First-principles data

| Compound | Case | Theory | Remark | Log10 of the rate constant of molecular desorption in s⁻¹ (150 °C) |
|---|---|---|---|---|
| clean (111) facet of Cu | tricarbonyl(trimethylenemethane)ruthenium adsorbed on a full inhibitor layer of thiophene (bound by thiophene → C4H3S* + ½ H2; 4.7 per nm²), less one molecule per cell,, 1.48 nm² cell | transition-state theory on rev-vdW-DF2//r²SCAN+rVV10 | not checked against measurements; the inhibitors move aside, over an unknown barrier; with estimated vibrations | 12.2 |